Crystal  Symmetry  Case  Method  Result
WCrPb2O6  Fm-3m  -0.8% uniaxial strain along [110]  DFT-PBEsol  density of states within about 0.2 eV of the Fermi level 0.199 states/eV per atom; spin polarisation near the Fermi level -93.56 %; largest spin moment on one atom 2.296 μB; energy relative to the unstrained cell 0.475 meV/atom; uniaxial stress, positive in tension -1.459 GPa
SnGeSi8  Imm2  -  SCAN+rVV10  hole mass (harmonic mean over directions) 0.204 m_e